Simulation summary

rutile iron(II) fluoride in P42/mnm, no. 136, +2% (001) biaxial strain; r²SCAN; length of lattice vector a 4.740 Å; lattice parameter c 3.259 Å; volumetric mass density 4.257 g/cm3; shortest center-to-vertex distance in the Fe coordination polyhedron 1.994 Å; d_max from Fe to its first coordination shell 2.121 Å; strain component in the direction normal to (001) -2.136 % [experiment: unstrained FeF2 (rutile, P42/mnm): a = 4.697, c = 3.309 Å, density = 4.28 g/cm³]
HfNb2Si3 in Cmmm; LAK; DOS within ~0.2 eV of EF 0.441 states/eV per atom
AgGaSeTe in Cm, no. 8, -1.6% uniaxial strain parallel to [001]; r²SCAN; d_max from Te to its first coordination shell 3.256 Å
B2AsN in R3m, no. 160; r²SCAN; DOS within ~0.2 eV of EF 0.037 states/eV per atom
ordered Sn0.125Si0.875 in P-43m, no. 215, +1% biaxial strain in (001), no Poisson relaxation; GFN1-xTB (tight binding) (remark: without LO-TO splitting); highest-frequency Γ mode without LO–TO splitting 426 cm⁻¹
inverse spinel copper cobaltite in Imma, no. 74; r²SCAN; magnetic moment per atom 0.7 Bohr magnetons per atom
LaAgTa2O7 (lanthanum silver tantalum oxide) in I-4m2, no. 119, -1% uniaxial strain parallel to [110]; PET-OMat-S (machine-learned potential); strain energy per atom 0.673 meV atom⁻¹; uniaxial stress (+ tensile, − compressive) -1.440 GPa
Bi3SbTe6 in Pm, no. 6, +3% (001) biaxial strain; HSEsol; calculated lowest direct band-gap energy E_dir 0.323 eV